First-principles data

LDA run on In₂AlP₂As (space group No. 119), +1.6% (001) biaxial strain finished: volume = 24.5 Å^3/atom
LDA run on PbZn₃SeTe₃ (space group No. 25), using the PbCd₃SeTe₃ cell parameters finished: calculated lowest direct bandgap = 1.365 eV